When H-adatom-decorated Ru_W in isolated 1L 2H-WS₂ is calculated with rev-vdW-DF2 (remark: not checked against measurements), the formation energy when neutral (from hcp Ru, H2 gas and bcc W) is 3.12 eV. We ran rev-vdW-DF2 on WSe₂ (2H, freestanding monolayer, 2% biaxial compression) with F in place of one Se atom (remark: a lower bound, as the guest's own compounds aren't counted; not checked against measurements) and found that its energy of formation when neutral, tungsten-rich, taking fluorine from F₂ gas is -1.33 eV and its energy of formation when neutral, selenium-rich, taking fluorine from F₂ gas is -0.60 eV. When Fe substituting for Pd in freestanding pentagonal-structured monolayer PdSe₂ is calculated with r²SCAN+rVV10 (remark: not checked against measurements), the formation energy when neutral (from bcc Fe and fcc Pd) is 0.88 eV. We ran r²SCAN+rVV10 on Al on S's site in free-standing monolayer 1T-HfS2 (remark: depends on the cell's size; not checked against measurements) and found that its neutral formation energy from fcc Al and α-S is 4.99 eV. We ran rev-vdW-DF2 on O on Te's site beside O on Te's site across the layer in free-standing monolayer 2H-MoTe2 (remark: not checked against measurements) and found that its E_f(q = 0), O₂ gas and solid Te references is -4.22 eV.